gas-phase protolysis Ru(CH3)Cp(CO)2 + CH3CH2OH → Ru(CH3CH2O)Cp(CO)2 + CH4 by transition-state theory with Eckart tunneling on r2SCAN-D4//ωB97X-D3(BJ) (remark: the same calculation in ωB97M-V missed its lab check on rates; another path may be far faster) -> log10(k∞/cm³ molecule⁻¹ s⁻¹) at 100 °C -39.1, log10(k∞/cm³ molecule⁻¹ s⁻¹) at 200 °C -34.0, log10(k∞/cm³ molecule⁻¹ s⁻¹) at 300 °C -30.7, log10(k∞/cm³ molecule⁻¹ s⁻¹) at 400 °C -28.3
vapor-phase conversion of SiH2I2 and SiF4 into SiHFI2 and SiHF3 by exchange of ligands by transition-state theory with Eckart tunneling on CCSD(T)//ωB97X-D3(BJ) (remark: not checked against measurements; its basis overbinds saddles with such heavy atoms, so the barrier is probably too low) -> log10(k∞/cm³ molecule⁻¹ s⁻¹) at 100 °C -40.6, log10(k∞/cm³ molecule⁻¹ s⁻¹) at 200 °C -35.1, log10(k∞/cm³ molecule⁻¹ s⁻¹) at 300 °C -31.5, log10(k∞/cm³ molecule⁻¹ s⁻¹) at 400 °C -28.9
ordered Hf0.5Zr0.5O2 (space group P-1, no. 2), Cd at the Zr position (Cd_Zr), ordered phase of the alloy by HSE06 (remark: a further charge may be stable) -> lower end of the stable charge-state range -2 e
InGaZnO4 (amorphous, low density, 5.53 g/cm³), O atom (bonded to 1 In, 1 Ga and 1 Zn; 3.83 Å from the defect) at interstitial H (charge +1; as a hydroxyl; nearest metals In at 2.5 Å, In at 2.6 Å, Ga at 2.9 Å, In at 3.2 Å and In at 3.5 Å) by r²SCAN (remark: not checked against measurements; a learned potential made the glass; without the cell's charged background, about 0.2 eV higher per unit of positive charge; with the core hole its sign may differ) -> O 1s BE shift (initial state only) vs. mean O BE of the defect-free film 0.27 eV, change in the atom's initial-state O 1s binding energy on introducing the defect 0.02 eV
missing O atom near the interface of a SiO2 film on GaN(1-100), at a depth of 0.7 Å in amorphous SiO2 from interface 1 by HISS (remark: one site in one model; shallow levels aren't counted) -> q(EF = E_VBM), GaN 2 e, favored charge state under n-type-limit conditions, EF = EC of GaN 0.00 e
WBr5 adsorbed on Si-terminated tetragonal WSi2(112) precovered with 14.5 Si per nm², 1.24 nm² cell by optB88-vdW//rev-vdW-DF2 (remark: the same calculation in rev-vdW-DF2 missed its lab check on clean surfaces; it may split as it lands; the search may have missed a lower arrangement of the layer) -> binding energy to the surface (negative if bound) -3.31 eV, E_ads − E_ads(clean surface), positive if weaker 0.07 eV
reaction Ir(MeCp)(chd)* → Ir(MeCp)* + chd* on Ir(211) precovered with 7.7 O per nm², 1.82 nm² cell, chd: 1,3-cyclohexadiene by rev-vdW-DF2 (remark: the barrier may be far too high, as the path may not begin at the reactant's lowest pose; DFT didn't follow the whole path) -> dTS(Ir-C), breaking bond 2.15 Å, absolute value of the transition-state imaginary frequency, frozen slab 55 cm⁻¹, net Bader charge on the adsorbate in the activated complex 1.35 e, change in forward activation energy on including zero-point energy 0.01 eV
amorphous oxide with a metal composition of In:Ga:Zn = 1:4:1, O atom (bonded to 3 Ga; 3.15 Å from the defect) at interstitial H (charge -1; as a hydroxyl; nearest metals Ga at 2.4 Å, Zn at 2.5 Å, Ga at 2.8 Å, In at 2.8 Å and Zn at 3.0 Å) by LAK on r2SCAN geometries (remark: such values missed their lab check; a learned potential made the glass; metals trap two of the electrons, and in HSE06 such forms are almost never as stable as charge +1) -> oxygen-17 quadrupolar coupling C_Q 4.72 MHz
clean platinum (111) surface, reaction Co(C5H5)(CO)* → Co(C5H5)* + CO* (further dissociation; following CoCp(CO)2 → Co(C5H5)(CO)* + CO*; the grafted Co is bonded to three Pt of the surface), A = 1.07 nm² per surface cell by r2SCAN+rVV10 (remark: its electronic state is in doubt; the initial surface has a lower form) -> zero-point vibrational contribution to the energy of reaction -0.03 eV
clean monoclinic HfO2(001) slab, Si atom (bonded to 3 H and N, and to O and Hf of the surface) of intact adsorbed trisilylamine, surface concentration Γ = 0.95 nm⁻² by PBEsol ΔSCF on r2SCAN+rVV10 geometries (remark: not checked against measurements; the surface is metastable, as it has a lower form; at best metastable, as a reacted form is lower; a bond of the surface opens) -> ΔEB(Si 2p3/2) relative to gaseous SiH3(NSi2H6) (reference Si bound to 3 H and N) 0.00 eV
gaseous NbO2Cl, name: chlorodioxoniobium by binary-encounter-Bethe (BEB) theory on Hartree-Fock orbitals with an ωB97M-V threshold (remark: not checked against measurements) -> electron-impact ionisation rate coefficient for Maxwellian electrons at kT = 2 eV 1.1e-16 m³/s, electron-impact ionisation rate coefficient for Maxwellian electrons at kT = 3 eV 1.2e-15 m³/s, electron-impact ionisation rate coefficient for Maxwellian electrons at kT = 5 eV 9.6e-15 m³/s
In/Sb co-substituted anatase TiO2 with 1 In and 1 Sb on the Ti sublattice per 16 f.u., lowest-energy configuration found, zero stress, space group Pm by LDA (remark: not checked against measurements) -> calculated band gap Eg 2.19 eV
adsorbate-free (100) surface of Si0.5Ge0.5 with p(2×2)-ordered tilted dimers, Mo atom (bonded to 2 O and 2 Cl, and to Ge of the surface) of intact adsorbed MoO2Cl2, surface concentration Γ = 0.82 nm⁻² by r2SCAN+rVV10 (remark: one random arrangement of the alloy; at best metastable, as a reacted form is lower) -> shortest Mo–O bond length 1.66 Å, largest bonded Mo–O distance 1.84 Å, shortest Mo–Cl bond length 2.29 Å, largest bonded Mo–Cl distance 2.56 Å, Mo–Ge bond length to the surface 2.73 Å, vertical offset Δz from the highest non-H atom of the pre-adsorption surface 1.9 Å
amorphous SiO2 with a surface OH concentration of 4.1 per nm², reaction O-H* + O-Cu(dmap)* → (O)2Cu* + Hdmap (later ligand exchange; following O-H* + Cu(dmap)2 → O-Cu(dmap)* + Hdmap; the grafted Cu is bonded to one O of the surface; dmap = 1-dimethylamino-2-propoxo), A = 1.45 nm² per surface cell by transition-state theory on RPBE//r2SCAN+rVV10 (remark: r2SCAN+rVV10 missed its lab check on barriers; may be largely strain; one patch of a glass that a learned potential made; the products lie above the transition state; this method's largest rise lies between other states) -> base-10 logarithm of the rate constant (s⁻¹) at 100 °C, with the start of the path as the reference state 10.9, base-10 logarithm of the rate constant (s⁻¹) at 200 °C, with the start of the path as the reference state 11.3, base-10 logarithm of the rate constant (s⁻¹) at 300 °C, with the start of the path as the reference state 11.6, base-10 logarithm of the rate constant (s⁻¹) at 400 °C, with the start of the path as the reference state 11.8
vacant O site with 2 N occupying 2 adjacent O sites, near the amorphous Al2O3/amorphous InGa3Zn2O8 interface, at a depth of 0.7 Å in amorphous Al2O3 from interface 1 by TASK (remark: one site in one model; one charge is only metastable; the glass itself may hold the carrier; the defect moves or rebonds away from this site; an unsure charge correction; a broken-symmetry spin state; the same calculation in HSE06 missed its lab check) -> thermodynamic transition level ε(+6/+5) relative to the valence band maximum of amorphous InGa3Zn2O8 -0.61 eV
F interstitial at the coincidence-lattice interface between NiAl(110) and bilayer graphene, 1 solute atom/1.04 nm², supercell matching 9:20 surface cells, rotation θ = 30°, ε(graphene) = 0.8%, -1.2% by r2SCAN+rVV10 (remark: not checked against measurements; an idealized interface, with no sites tried inside the graphene) -> surface segregation energy of an interstitial solute from bulk NiAl onto the NiAl fracture surface (< 0 when bound) -3.83 eV
amorphous Sc2Al, melt-quenched, atoms at rest by LDA + Kubo-Greenwood on PBEsol geometries (remark: the same calculation in r2SCAN missed its lab check on glasses; a learned potential made the glass) -> residual resistivity ρ0 196 μΩ-cm
bare rutile SnO2(110) slab, etch step *OH + *OH → *O + H2O(g) (H2O forming from OH and a neighbouring OH; once the site has reacted with 2 HF), simulation cell of 1.29 nm² by r2SCAN+rVV10 (remark: not checked against measurements; sensitive to the slab's thickness; the initial surface may have a lower form) -> ΔE‡ 2.35 eV, reverse barrier height measured from the adsorbed product state 0.83 eV
hydroxylated hexagonal La2O3(0001) surface with 10.0 OH/nm², band of the O-H stretch of weakly hydrogen-bonded OH bonded to two La (one mode per cell) at the reacting site before the step O-H* + HfCl4 → O-HfCl3* + HCl, in-plane cell area of 1.2 nm² by r2SCAN+rVV10 (remark: one of several forms of this termination) -> bond length averaged over the stretching bonds 0.962 Å, longitudinal Cartesian force constant between the bonded atoms 49.5 eV/Å², H···O hydrogen bond distance 2.55 Å
N-for-O substitution in amorphous Ga-Zn oxide with 1 Ga to every 5 Zn, O site originally coordinated by four Zn atoms at 1.93, 1.95, 1.95 and 2.02 Å by r²SCAN (remark: a learned potential made the glass; not checked against measurements, and a related check on crystals missed; one site in one model) -> energy change on filling the oxygen vacancy from ½N2 (charge +2 before and -1 after, Fermi level at the conduction band edge, negative if favourable) -1.27 eV
amorphous indium-gallium oxide (1:5 In:Ga), In atom (bonded to 6 O; 3.39 Å from the defect) at interstitial H (charge +1; as a hydroxyl; nearest metals Ga at 2.3 Å, Ga at 2.5 Å, Ga at 2.5 Å, Ga at 2.7 Å and Ga at 3.2 Å) by r²SCAN (remark: such values missed their lab check, which had only other elements; a learned potential made the glass) -> quadrupole coupling constant C_Q of ¹¹⁵In 216 MHz, electric field gradient asymmetry parameter 0.85
antipolar Pbca phase of Hf0.5Zr0.5O2 with Tm substituted on 6.25% of the cation sites and 1.56% of the O sites vacant for charge compensation, σ = 0, single SQS configuration, Hf15Zr15Tm2O63 by HSE06 on r2SCAN+rVV10 geometries (remark: not checked against measurements; 4f levels left out) -> calculated band gap Eg (counting any defect levels) 5.03 eV
H3PO4-promoted hydrolytic cleavage of the SiF2-NH bond (Si–N) in cyclic SiF2NH(SiH2NH)3 (a cluster model for silicon nitride) in water, associative pathway, 3 additional explicit waters, etchant concentration 1 mol/L by ωB97M-V/C-PCM//B3LYP-D4 (remark: this method missed its lab check; ωB97M-V's Si-N barriers are far below those from measured etch rates) -> maximum Gibbs energy rise from the reactants or any minimum to a later transition state at 25 °C 92.9 kJ/mol, log10 of the pseudo-first-order Eyring rate constant per bond in s⁻¹ at 25 °C and 1 mol/L etchant -3.5
an N vacancy near the interface of pseudomorphic Al0.5Ga0.5N on GaN(0001), 4.1 Å into the Al0.5Ga0.5N from interface 2, the N face, (000-1), of GaN against Al0.5Ga0.5N, at a site bonded to 2 Al + 2 Ga by HISS (remark: one site in one model; the same calculation in HSE06 missed its lab check) -> Hubbard U of the defect level, U_eff, with q = +2 as the middle charge state -0.04 eV, Hubbard U of the defect level, U_eff, with q = +1 as the middle charge state 2.83 eV, Hubbard U of the defect level, U_eff, with q = 0 as the middle charge state 0.30 eV
gaseous NbOCl3, name: trichlorooxoniobium by G0W0@ωB97X-D3(BJ)//ωB97X-D3(BJ) (remark: not checked against measurements) -> binding energy of occupied level 7, counted from the highest, with levels of like energy grouped 14.4 eV, binding energy of occupied level 8, counted from the highest, with levels of like energy grouped 14.5 eV, binding energy of occupied level 9, counted from the highest, with levels of like energy grouped 25.2 eV, binding energy of occupied level 10, counted from the highest, with levels of like energy grouped 28.2 eV
clean (100) facet of TiC, ordered monolayer of the amine C12H27N (R-NH2 → RNH2*, R = dodecyl), molecular coverage 5.36 nm⁻², 1 per periodic cell by r2SCAN+rVV10 on rev-vdW-DF2 geometries (remark: not checked against measurements) -> grafting energy per molecule from the vapour onto the ungrafted surface (favourable when negative) -1.78 eV, work function of the surface without the monolayer 4.54 eV
transition state for the abstraction channel leading to Nb(CH2)(CH3)2Cl2 + H2O in the gas-phase reaction of Nb(CH3)3Cl2 with OH, S = 1/2 pathway by ωB97X-D3(BJ) -> imag. freq. (abs. value) 831 cm⁻¹, Hirshfeld charge of the first reactant fragment 0.07 e, total spin population on the atoms of the first reactant 0.35
the reaction N2H4* → NH2NH* + H* on Ru(0001) precovered with 2.9 tmm per nm², 1.02 nm² cell, tmm: trimethylenemethane by RPBE//rev-vdW-DF2 (remark: any barrier to entering the layer is left out) -> ETS relative to the gas-phase reactant 1.58 eV
P on C's site near the interface of SiO2 on the polar faces of 4H-SiC, 3.8 Å into the 4H-SiC from interface 1, the Si face, (0001), of 4H-SiC against SiO2 by TASK (remark: one site in one model; one charge is only metastable; the same calculation in HSE06 missed its lab check) -> 0/-1 trap level above the valence band edge of 4H-SiC 3.07 eV
N diffusion along the Rh(111)/Ta-terminated WC-type TaN(0001) coincidence interface, periodic interface cell with 16:13 surface cells, 13.9° between the lattices, TaN strain 1.5% × 1.5% by r²SCAN (remark: this method missed its lab check; an idealized interface) -> ΔE_seg (reference: most stable solute site in bulk Rh, negative = segregation favored) -2.34 eV
gaseous NiCl2(AsH3), name: (arsine)dichloronickel by G0W0@ωB97X-D3(BJ)//ωB97X-D3(BJ) (remark: not checked against measurements) -> binding energy of occupied level 7, counted from the highest, with levels of like energy grouped 11.3 eV, binding energy of occupied level 8, counted from the highest, with levels of like energy grouped 11.4 eV, binding energy of occupied level 9, counted from the highest, with levels of like energy grouped 11.4 eV, binding energy of occupied level 10, counted from the highest, with levels of like energy grouped 11.7 eV, binding energy of occupied level 11, counted from the highest, with levels of like energy grouped 12.0 eV, binding energy of occupied level 12, counted from the highest, with levels of like energy grouped 12.0 eV
V_O near the a-La2O3/a-HfO2 interface, at a depth of 4.9 Å in amorphous La2O3 from interface 1, 4-fold coordinated by La by HISS (remark: one site in one model; shallow levels aren't counted; the defect moves or rebonds away from this site; a lower structure may be missing) -> lowest-formation-energy charge state with the Fermi level at the valence band edge of amorphous La2O3 2 e, thermodynamically stable charge state for EF at the a-La2O3 CBM -2 e